Computed values

Within PET-MAD, the (0001) surface plane of trigonal Mg12Zn7Al2 (#147) is found to have a non-dissociative H2O adsorption energy for structures optimised and evaluated with a machine-learning interatomic potential of -0.44 eV.
The (001) surface plane of tetragonal Pd7Tl (#123) was studied in PET-MAD, where its non-dissociative H2O adsorption energy for structures optimised and evaluated with a machine-learning interatomic potential equals -0.48 eV.
Within PET-MAD, the (001) surface of Ni2Pd4AgAu3 (C2/m) is found to have a non-dissociative H2O adsorption energy for structures optimised and evaluated with a machine-learning interatomic potential of -0.43 eV.
Within PET-MAD, the (001) surface plane of orthorhombic Sc3SiB6 (#51) is found to have a non-dissociative H2O adsorption energy for structures optimised and evaluated with a machine-learning interatomic potential of -0.54 eV.
Within PET-MAD, the (001) surface plane of tetragonal Ni3Be2 (#139) is found to have a non-dissociative H2O adsorption energy for structures optimised and evaluated with a machine-learning interatomic potential of -0.63 eV.
Within PET-MAD, the (100) surface of Ta10NbPd (P4/mmm) is found to have a non-dissociative H2O adsorption energy for structures optimised and evaluated with a machine-learning interatomic potential of -0.91 eV.
Within PET-MAD, the (100) surface plane of tetragonal TaVO5 (#85) is found to have a non-dissociative H2O adsorption energy for structures optimised and evaluated with a machine-learning interatomic potential of -1.25 eV.
The (0001) surface plane of hexagonal Hf3SnN2 (#194) was studied in PET-MAD, where its non-dissociative H2O adsorption energy for structures optimised and evaluated with a machine-learning interatomic potential equals -0.66 eV.
The (001) surface of LiBiO3 (C2/m) was studied in PET-MAD, where its non-dissociative H2O adsorption energy for structures optimised and evaluated with a machine-learning interatomic potential equals -0.59 eV.
The (0001) surface plane of trigonal Sc2Ta3Hg2C4 (#164) was studied in PET-MAD, where its non-dissociative H2O adsorption energy for structures optimised and evaluated with a machine-learning interatomic potential equals -0.24 eV.
Within PET-MAD, the (010) surface plane of orthorhombic V5WO12 (#65) is found to have a non-dissociative H2O adsorption energy for structures optimised and evaluated with a machine-learning interatomic potential of -1.05 eV.